DFT results

Compound  Space group  Functional  Remark  Result
Sc4Au4SnGe3  P-43m  r2SCAN  -  harmonic average of the effective mass of holes over crystal directions 0.242 mₑ; highest phonon frequency at q = 0 for the cell used in the calculation 254.8 cm^-1; excess enthalpy over a mechanical mixture of F-43m ScAuSn and F-43m ScAuGe 11.73 meV per atom
WPd6Zn  P4/mmm  SCAN  doubtful: it includes the strain energy of another functional's geometry  formation energy -0.2 eV atom⁻¹